DFT results

## NiYb, (010)-cut slab, ~10 Å thick, outermost Ni replaced by Ag
r²SCAN results
remark: 4f levels left out
calculated bandgap energy: 0.0 eV